DFT results

formula	symmetry	case	functional	result
TlCoIrCl6	C2	193Ir Mössbauer spectrum	r2SCAN+rVV10	Ir Mössbauer isomer shift with respect to iridium metal -1.94 mm/s
Rh-Ir-Ga compound Rh<sub>3</sub>IrGa<sub>4</sub>	P4/mmm, no. 123	Ir-193 Mossbauer data	r²SCAN	Ir Mössbauer isomer shift with respect to iridium metal -1.12 mm/s
double perovskite Sm<sub>2</sub>MgIrO<sub>6</sub>	-	Ir-193 Mossbauer data	r²SCAN	Ir Mössbauer isomer shift with respect to iridium metal -1.02 mm/s
Co-Ir compound Co<sub>2</sub>Ir	C2/m, no. 12	Ir-193 Mossbauer data	r²SCAN	Ir Mössbauer isomer shift with respect to iridium metal 0.60 mm/s
Ta-V-Ir compound Ta<sub>5</sub>VIr<sub>2</sub>	P-4m2, no. 115	Ir-193 Mossbauer data	r²SCAN	Ir Mössbauer isomer shift with respect to iridium metal 1.54 mm/s
Mg-Hf-Ir-Zn compound MgHfIr<sub>4</sub>Zn<sub>2</sub>	P4/mmm, no. 123	Ir-193 Mossbauer data	r²SCAN	Ir Mössbauer isomer shift with respect to iridium metal -0.41 mm/s
Nb-Ru-Ir-Zn compound NbRuIrZn	F-43m, no. 216	Ir-193 Mossbauer data	r²SCAN	Ir Mössbauer isomer shift with respect to iridium metal 0.31 mm/s; Ir Mössbauer ΔE<sub>Q</sub> 0.00 mm/s
Ba-Ir-Zn compound Ba<sub>2</sub>IrZn<sub>2</sub>	C2/m, no. 12	Ir-193 Mossbauer data	r²SCAN	Ir Mössbauer isomer shift with respect to iridium metal 1.48 mm/s